DFT results

compound  symmetry  case  method  remark  result
beta-Si₃N₄  -  Ag in an interstitial position, q = -1  r2SCAN meta-GGA  such values missed their lab check  initial-state N 1s core-level binding energy shift relative to the pristine crystal for an atom 4.3 Å from the defect center -0.72 eV; initial-state contribution to the N 1s XPS binding-energy shift from the pristine crystal, averaged over 2 atoms 4.7 Å from the defect centre -0.48 eV; initial-state N 1s core-level binding energy shift relative to the pristine crystal for an atom 5.3 Å from the defect center -0.50 eV
wurtzite GaN  P63mc  Sn on Ga's site next to a vacancy of N, charge 0  r2SCAN meta-GGA  such values missed their lab check  initial-state N 1s core-level binding energy shift relative to the pristine crystal for an atom 2.5 Å from the defect center 0.34 eV; initial-state N 1s core-level binding energy shift relative to the pristine crystal for an atom 2.6 Å from the defect center -0.01 eV; initial-state N 1s core-level binding energy shift relative to the pristine crystal for an atom 2.7 Å from the defect center -0.04 eV; initial-state N 1s core-level binding energy shift relative to the pristine crystal for an atom 3.0 Å from the defect center 0.16 eV; initial-state N 1s core-level binding energy shift relative to the pristine crystal for an atom 3.2 Å from the defect center 0.19 eV; initial-state N 1s core-level binding energy shift relative to the pristine crystal for an atom 3.5 Å from the defect center -0.12 eV